First-principles data

Q: What does r2SCAN+rVV10 give for the reaction Mo(cht)(CO)3 → Mo(cht)(CO)2* + CO* (Mo(cht)(CO)3 = tricarbonyl(cycloheptatriene)molybdenum) at a full inhibitor layer of trimethoxy(propyl)silane (bound by Si(nPr)(OMe)3 → SiC5H13O2* + CH2O* + ½ H2; 2.0 per nm²) on bare (110) face of tungsten (1.48 nm² surface unit cell) (remark: not checked against measurements; the inhibitors move aside, over an unknown barrier)?
A: The ΔE_r for forming the adsorbed products from the non-interacting reactants is -0.99 eV.

Task: estimate the PBEsol on HSE06 geometries result for a defect pair of an As substitutional and a Zn substitutional in Si (charge 0, spin 1/2, about Cs symmetry, nucleus: Si with 4 Si at 2.36 to 2.37 Å, 2.36 Å from the atom with the most spin, mean of 2 alike).
Answer: spin density integrated over the atom's Voronoi cell 0.033 electrons

Q: What does ωB97M-V//r2SCAN+rVV10 give for the reaction ZrBr3* + F* + HBr(g) → ZrBr4* + HF(g) at a top Zr atom (originally bonded to 6 F) on β-ZrF4(100) slab (surface unit cell of 1.54 nm²) (remark: not checked against measurements; a state may be metastable)?
A: The reaction energy of the ligand's uptake is 1.00 eV.

Task: estimate the r2SCAN result for the antiphase boundary on (110) in InP [F-43m] (after sliding sideways from the ideal structure, repeated every 29 Å) (remark: not checked against measurements).
Answer: calculated narrowing of the energy gap E_g 0.399 eV, VBM shift relative to the perfect crystal 0.389 eV and ΔE_c relative to the perfect crystal (positive = higher in energy) -0.010 eV

Task: estimate the r2SCAN+rVV10 result for Lu/Ta co-substituted Pca2₁ Hf0.5Zr0.5O2 (Lu on 6.25% of cation sites, Ta on 6.25% of cation sites) (relaxed lattice parameters and positions (zero stress), one Hf14Zr14Lu2Ta2O64 SQS, no configurational averaging) (remark: not checked against measurements).
Answer: Hill average of the bulk modulus, K_H 217 GPa and Hill average of the shear modulus, μ_H 113 GPa

Q: What does ωB97X-D3(BJ) give for gaseous PbCl (name: lead monochloride)?
A: The zero-point energy correction is 0.020 eV and the harm. freq. is 327 cm⁻¹.

Task: estimate the r2SCAN+rVV10 result for Ca-doped m-ZrO2 (P21/c), 3.12 cat% Ca, with 1.56% compensating O vacancies (in-plane lattice fixed to the polar phase's (001) plane at -1% biaxial strain, most stable orientation of this phase, one Zr31CaO63 special quasirandom structure) (remark: not checked against measurements).
Answer: relative energy (polar Pca2_1 film = 0) -20.3 meV per formula unit

Task: estimate the rev-vdW-DF2 result for a parallel bilayer of GaS on H-MoTe2 in AbA CaaC stacking (sites labeled bottom to top, uppercase for anions and lowercase for cations, strained to the same lattice parameter) (remark: not checked against measurements).
Answer: electrostatic potential of the top vacuum region relative to the bottom one 37.9 mV, interlayer C-mode frequency (rigid-layer approximation) 13.7 cm⁻¹ and interlayer breathing mode of rigid layers 26.8 cm⁻¹